HSE06@PBE run on tetragonal YTaO4 (P-4m2), at p = 1.5 GPa finished: theoretical energy gap = 4.36 eV; vs experiment: YTaO4 (phase not stated) at ambient pressure: optical gap = 5.0 eV (luminescence excitation spectrum)
PBE+D3(BJ) run on hexagonal VNbSe4 (P-6m2) finished: unit cell dimension a = 3.364 Å, c-axis length = 12.38 Å, D_calc = 6.294 g cm⁻³, mean nearest-neighbour distance = 2.540 Å, minimum distance from Nb to its nearest neighbors = 2.581 Å, largest Nb–ligand distance in the first coordination shell = 2.581 Å
DFT (PBEsol) run on trigonal CoZnTe2 (P-3m1), uniaxial strain ∥ [11-20]: +0.75% finished: cell volume per atom = 19.7 Å³ per atom
SevenNet-0 (machine-learned potential) run on CdCl2, free-standing 2D crystal, biaxially strained in plane by -0.8% (remark: without LO-TO splitting) finished: ω_max(Γ) = 198 1/cm